Computed values

crystal  space group  system  method  remark  result
Cs₂RbRhO₆  Fm-3m  -  optB88-vdW  doubtful: the average over energy may be far from the value at the Fermi level itself, and can even change the other way  density of states within about 0.2 eV of the Fermi level 1.462 states/eV per atom
CdTi₂Mo  P4/mmm  -  LAK  -  density of states within about 0.2 eV of the Fermi level 0.876 states/eV per atom; mean Fermi velocity 2.853 10⁵ m/s
Ba₂Cu₂PAs  P-6m2  biaxially strained by -3% in the (10-10) plane  SCAN+rVV10  -  density of states within about 0.2 eV of the Fermi level 0.079 states/eV per atom
TaPd₆Zn  P4/mmm  pressure: 9 GPa  HSE12s  doubtful  density of states within about 0.2 eV of the Fermi level 0.193 states/eV per atom
TaMoTe₄  Amm2  -  HSE06  -  density of states within about 0.2 eV of the Fermi level 0.361 states/eV per atom
HfFe₄Co  F-43m  -  LDA  -  density of states within about 0.2 eV of the Fermi level 1.381 states/eV per atom; spin polarisation near the Fermi level -33.03 %; largest spin moment on one atom 1.556 μB
USi₃  Pm-3m  -  PBEsol  -  density of states within about 0.2 eV of the Fermi level 0.770 states/eV per atom; mean Fermi velocity 4.402 10⁵ m/s; shear modulus (Hill average) 111.3 GPa; Young's modulus (Hill average) 266.2 GPa; elastic constant C11 265.1 GPa; elastic constant C12 86.36 GPa
NbCo₂NiSi₅  P3m1  in the HfCo₂NiSi₅ lattice  r2SCAN  -  density of states within about 0.2 eV of the Fermi level 0.232 states/eV per atom
TaNbC₂  P-6m2  -  LDA  -  density of states within about 0.2 eV of the Fermi level 0.399 states/eV per atom
HfPo  P63/mmc  -  r2SCAN  -  density of states within about 0.2 eV of the Fermi level 0.293 states/eV per atom; mean Fermi velocity 2.362 10⁵ m/s; shear modulus (Hill average) 57.47 GPa; Young's modulus (Hill average) 141.1 GPa; elastic constant C11 145.4 GPa; elastic constant C12 43.34 GPa
Rh₄PtSi₂  R-3m  in the Rh₄NiSi₂ lattice  PBEsol  -  density of states within about 0.2 eV of the Fermi level 0.600 states/eV per atom; elastic constant C11 341.4 GPa; elastic constant C12 394.7 GPa; elastic constant C13 256.3 GPa; elastic constant C33 327.5 GPa; elastic constant C44 91.46 GPa
BaIrO₂  Cmcm  +2% (010) biaxial strain, out-of-plane dimension fixed  r2SCAN+SOC  -  density of states within about 0.2 eV of the Fermi level 0.419 states/eV per atom; mean in-plane stress, positive in tension 3.662 GPa